Calculated properties

| compound | system | theory | remark | result |
|---|---|---|---|---|
| isolated SnO2(001) slab of 3 cation planes built from the α-PbO2-like Pbcn phase | indexed with a = 4.7 Å, b = 5.7 Å, c = 5.2 Å, no adsorbates | r2SCAN+rVV10 | not checked against measurements | effective coordination number (ECN) in cation layer 1 from the surface, top and bottom averaged 4.8; effective coordination number (ECN) in cation layer 2 from the surface, top and bottom averaged 5.9 |
| freestanding (111)-oriented cubic fluorite CeO2 (Fm-3m) film 5 cation layers thick | with 3 adsorbed HCl per face in a 51 Å² surface unit cell | r2SCAN+rVV10 | not checked against measurements | effective coordination number (ECN) in cation layer 1 from the surface, top and bottom averaged 7.0; effective coordination number (ECN) in cation layer 2 from the surface, top and bottom averaged 7.9; effective coordination number (ECN) in cation layer 3 from the surface, top and bottom averaged 8.0 |